Computed values

Task: estimate the LAK on r2SCAN geometries result for an O atom (bonded to 1 In, 1 Ga and 1 Zn; 2.91 Å from the defect) at an O vacancy holding one H (charge -1; as H on metal; the missing O was bonded to 2 In and 1 Ga; nearest metals Ga at 1.6 Å, In at 2.1 Å, In at 2.7 Å, Ga at 3.5 Å and Ga at 3.6 Å) in amorphous InGaZnO4 (cooled at 270 K/ps) (remark: such values missed their lab check; a learned potential made the glass; it may ionize in a larger cell; metals trap two of the electrons, and in HSE06 such forms are almost never as stable as charge +1).
Answer: ¹⁷O quadrupole coupling constant (C_Q) 4.49 MHz